First-principles data

* ZrTi2N3 [R32]: DFT-PBEsol formation energy -1.79 eV per atom
* ordered NiAl0.75In1.25 [P-43m, no. 215]: DFT-r2SCAN formation energy -0.23 eV per atom
* RbMgH2F [P4/mmm, no. 123], under uniaxial strain of +0.75% in the [110] direction: DFT-r2SCAN energy relative to the unstrained cell 0.201 meV/atom, uniaxial stress, positive in tension 0.633 GPa
* Sr2CaMgZn2N4 [Amm2, no. 38]: optB86b-vdW volume 16.9 Å³ per atom
* TiSi3C4 [Amm2, no. 38], ε_biax = +1% in the (001) plane: GFN1-xTB (tight binding) energy relative to the unstrained cell 1.999 meV/atom, mean in-plane stress, positive in tension 2.806 GPa
* monoclinic BaCO3 [P21/m], at 12 GPa: DFT-r2SCAN density 5.617 g/cm³, mean distance to the nearest neighbour 1.562 Å, shortest distance from C to its first shell of neighbours 1.280 Å, longest distance from C to its first shell of neighbours 1.283 Å, change in volume -25.66 % [measured: BaCO3 (witherite, Pnma) at ambient pressure: density 4.3 g/cm³]
* Mn3Si4 [I4/mmm, no. 139]: PET-OMat-S (machine-learned potential) shear modulus (Hill average) 93.86 GPa, Young's modulus (Hill average) 246.8 GPa, elastic constant C11 363.6 GPa, elastic constant C12 175.8 GPa, elastic constant C13 128.9 GPa, elastic constant C33 406.2 GPa
* Cd5ZnSe2S2Te2 [Cm, no. 8]: MS1 calculated band gap 0.83 eV
* V3S5Se [P3m1, no. 156]: rVV10 lowest optical phonon at the zone centre (negative if imaginary) 25.37 cm⁻¹
* Au3NbTe4 [P-43m, no. 215]: DFT-PBEsol lowest optical phonon at the zone centre (negative if imaginary) 37.77 cm⁻¹, birefringence (extraordinary less ordinary index) 0.000
* Mo2NiSi2 [P4/mbm, no. 127]: DFT (LDA) calculated band gap 0.00 eV
* B1 AlN, ε_biax = -0.5% in the (001) plane: DFT-r2SCAN calculated band gap 5.55 eV [measured: unstrained AlN (wurtzite, P63mc): band gap 6.2 eV (298 K)]
* CaIrMnSi2 [I-4m2]: MACE-MPA-0 (machine-learned potential) (remark: without LO-TO splitting) highest zone-center phonon frequency 338 cm⁻¹
* TaMoZn4 [F-43m, no. 216], lattice fixed to that of ZrMoZn4: DFT-r2SCAN mean distance to the nearest neighbour 2.651 Å, mean distance from the Ta site to its 16 nearest neighbours 2.978 Å
* CsBiS2 [R3m]: DFT-r2SCAN volume 30.8 Å³ per atom
* W3Se2Te4 [P3m1, no. 156]: M05-2X calculated smallest direct gap 2.421 eV